Calculated properties

| formula | space group | system | method | remark | result |
|---|---|---|---|---|---|
| Sn4SeS5Te2 | P1 | on the lattice of Pt4SeS5Te2 | r2SCAN+D3(BJ) | - | electronic density of states near the Fermi level (within about 0.4 eV) 0.171 states/eV per atom |
| Ca7In3O2 | Cmmm | at 1.5 GPa | r²SCAN | - | electronic density of states near the Fermi level (within about 0.4 eV) 0.296 states/eV per atom |
| VWFe2Co8 | P-4m2 | - | GGA-PBEsol | doubtful | electronic density of states near the Fermi level (within about 0.4 eV) 1.297 states/eV per atom; degree of spin polarisation around E_F -49.46 %; highest spin magnetic moment among all atomic sites 2.667 μB |
| CdGd3O | R-3m | - | GGA-PBEsol | doubtful: the average over energy may be far from the value at the Fermi level itself, and can even change the other way | electronic density of states near the Fermi level (within about 0.4 eV) 1.147 states/eV per atom |
| Zr2FePd | P4/mmm | magnetic configuration: parallel | r²SCAN | - | electronic density of states near the Fermi level (within about 0.4 eV) 0.807 states/eV per atom; degree of spin polarisation around E_F -0.91 %; highest spin magnetic moment among all atomic sites 1.999 μB |
| C10H6Br2AgI4N2 | P-1 | 1 GPa | MVS | doubtful: the average over energy may be far from the value at the Fermi level itself, and can even change the other way | electronic density of states near the Fermi level (within about 0.4 eV) 0.114 states/eV per atom |
| YMn2Co2 | I4/mmm | +1% (110) biaxial strain | GGA-PBEsol | doubtful | electronic density of states near the Fermi level (within about 0.4 eV) 0.944 states/eV per atom; highest spin magnetic moment among all atomic sites 2.592 μB; E(ε) − E(0) 1.962 meV/atom; mean in-plane normal stress in the tension-positive convention 2.284 GPa |
| SrPdFeAs2 | F222 | +2.4% uniaxial strain along [001] | DFT-LDA | - | electronic density of states near the Fermi level (within about 0.4 eV) 0.626 states/eV per atom; highest spin magnetic moment among all atomic sites 2.070 μB |